Calculated properties

Within mBEEF, high-pressure clinoenstatite (MgSiO$_{3}$) [C2/c] (+1% (100) biaxial strain) is found to have a median ħω of optical transitions of 13.82 eV.
alpha-PbO2-type SnO$_{2}$ [Pbcn] (-2.4% uniaxial deformation along [001]) was studied in TASK, where its median ħω of optical transitions equals 11.49 eV.
Ba2AgLiTe2F2 [P-4m2] (+2.25% shear strain between [001] and [100]) was studied in DFT (r2SCAN), where its median ħω of optical transitions equals 5.324 eV, its E$_{strain}$ equals 1.118 meV per atom and its shear component of the stress tensor equals 0.647 GPa.
Within DFT (r2SCAN), BiTaS4 [Pnna] is found to have a median ħω of optical transitions of 2.373 eV.
Within DFT (PBEsol), the magnesium niobium oxide Mg$_{3}$Nb$_{2}$O$_{8}$ [C2/m] (-3% uniaxial deformation along [100]) is found to have a median ħω of optical transitions of 8.116 eV, an E$_{strain}$ of 4.901 meV per atom and a stress along the uniaxial loading direction (positive for tension) of -4.263 GPa.
SrZrTeO6 [P312] (at 9 GPa) was studied in TPSS, where its median ħω of optical transitions equals 9.233 eV.
Within DFT (r2SCAN), BSe [Fmm2] is found to have a median ħω of optical transitions of 6.462 eV.
Within DFT (r2SCAN), the magnesium vanadium oxide MgV$_{2}$O$_{6}$ [C2/m] is found to have a median ħω of optical transitions of 6.151 eV.
CaSiN$_{2}$ [P4/nmm] was studied in DFT (PBEsol), where its median ħω of optical transitions equals 7.310 eV.
Within DFT (PBEsol), the magnesium zinc mercury arsenide Mg$_{4}$ZnHgAs$_{4}$ [P3m1] is found to have a median ħω of optical transitions of 2.833 eV.
Within DFT (r2SCAN), 4H-ZnS (+0.5% (11$\bar{2}$0) biaxial strain) is found to have a median ħω of optical transitions of 6.817 eV, an E$_{strain}$ of 0.335 meV per atom and an avg. in-plane stress (+ = tension) of 0.708 GPa.
Within r2SCAN+D3(BJ), the gallium hydride Ga$_{5}$H$_{9}$ [I4mm] (at p = 1 GPa) is found to have a median ħω of optical transitions of 5.306 eV.
K$_{3}$Ag$_{3}$SbAs [R3m] (at p = 4.5 GPa) was studied in DFT (PBEsol), where its median ħω of optical transitions equals 2.505 eV.
Sr2CrTaO6 [P4/mcc] was studied in GW (G0W0 from r2SCAN) (remark: not the ground state), where its median ħω of optical transitions equals 8.899 eV.
Li7TaO6 [R3] (+1.5% shear strain between [0001] and [11-20]) was studied in DFT (PBEsol), where its median ħω of optical transitions equals 8.466 eV, its E$_{strain}$ equals 0.477 meV per atom and its shear component of the stress tensor equals 1.165 GPa.
CdO [P3m1] was studied in LAK, where its median ħω of optical transitions equals 2.280 eV.